Computed values

At the WC level, CrRh3 [Pm-3m] shows an electronic DOS in a window of about ±0.4 eV centered on the Fermi energy of 1.062 states/eV per atom, a degree of spin polarisation around E_F of 32.60 % and a maximum spin magnetic moment on a single atom of 1.768 Bohr magnetons.

According to hybrid DFT (HSE06), a neutral Sb monovacancy (4-fold site) in Sr2Rh4PdSb3 [P-4m2] (30-atom simulation cell) has an electronic DOS in a window of about ±0.4 eV centered on the Fermi energy of 0.486 states/eV per atom.

According to HSE06+D3(BJ), Nb replacing Hf (site 1 of 3) in Hf3VS8 [P2/m] (1 out of 6) has an electronic DOS in a window of about ±0.4 eV centered on the Fermi energy of 0.179 states/eV per atom, a degree of spin polarisation around E_F of 64.88 %, a net spin magnetization integrated over the cell of 2.928 Bohr magnetons and a maximum spin magnetic moment on a single atom of 1.235 Bohr magnetons.

At the DFT-PBEsol level, Mo replacing Nb (site 1 of 2) in Ti5Nb3N8 [P-1] (1 out of 6) shows an electronic DOS in a window of about ±0.4 eV centered on the Fermi energy of 0.443 states/eV per atom.

At the BLYP level, HfScNbB6 [P-6m2] shows an electronic DOS in a window of about ±0.4 eV centered on the Fermi energy of 0.128 states/eV per atom and a mixing energy relative to Sc2NbB6 and Hf2NbB6 in the P6/mmm structure of -31.01 meV per atom.

At the DFT-PBEsol level, Ir replacing Co (next to 8 Fe and 4 Pt) in Fe6Co3Pt4Ni3 [Cmmm] (1 out of 6) shows an electronic DOS in a window of about ±0.4 eV centered on the Fermi energy of 0.923 states/eV per atom, a degree of spin polarisation around E_F of -30.07 %, a net spin magnetization integrated over the cell of 48.51 Bohr magnetons and a maximum spin magnetic moment on a single atom of 2.817 Bohr magnetons.

According to mTASK, Au5Sn [C2/m] has an electronic DOS in a window of about ±0.4 eV centered on the Fermi energy of 0.257 states/eV per atom.

At the DFT-PBEsol level, a neutral Ag monovacancy in Ag2SnSiTe4 [Fmm2] (32-atom simulation cell) shows an electronic DOS in a window of about ±0.4 eV centered on the Fermi energy of 0.288 states/eV per atom.

At the DFT (r2SCAN) level, Fe replacing Mo (next to 1 Al, 3 Ti and 4 W) in TiW2Mo4Al [R-3m] (1 out of 16) shows an electronic DOS in a window of about ±0.4 eV centered on the Fermi energy of 0.763 states/eV per atom.

According to OFR2, a neutral La-on-Al antisite in La3AuAl3Si2 [P31m] (27-atom cell) has an electronic DOS in a window of about ±0.4 eV centered on the Fermi energy of 0.555 states/eV per atom.

According to MN12-SX, In substituting for Si (site 2 of 2) in Pd2Si [P31m] (1 in 9) has an electronic DOS in a window of about ±0.4 eV centered on the Fermi energy of 0.185 states/eV per atom.

At the hybrid DFT (HSE06) level, Zr replacing Sc (next to 1 Co and 7 Ir) in Sc3Ir2Co [P-3m1] (5.56% Zr substitution) shows an electronic DOS in a window of about ±0.4 eV centered on the Fermi energy of 0.268 states/eV per atom and a maximum spin magnetic moment on a single atom of 1.631 Bohr magnetons.

According to rev-vdW-DF2, Ta3NbV2N3 [P1] has an electronic DOS in a window of about ±0.4 eV centered on the Fermi energy of 0.511 states/eV per atom and a mixing energy relative to TaNbN and TaVN in the Cm structure of 14.49 meV per atom.

According to hybrid DFT (HSE06), Ti substituting for V in VS [P-6m2] (1 in 18) has an electronic DOS in a window of about ±0.4 eV centered on the Fermi energy of 0.518 states/eV per atom.

At the DFT (r2SCAN) level, a neutral In monovacancy in Zr6RuIn [R-3] (32-atom simulation cell) shows an electronic DOS in a window of about ±0.4 eV centered on the Fermi energy of 0.951 states/eV per atom.

According to hybrid DFT (HSE06), a neutral Zn-on-Al antisite in Zn3Al [P4/mmm] (32-atom cell) has an electronic DOS in a window of about ±0.4 eV centered on the Fermi energy of 0.256 states/eV per atom.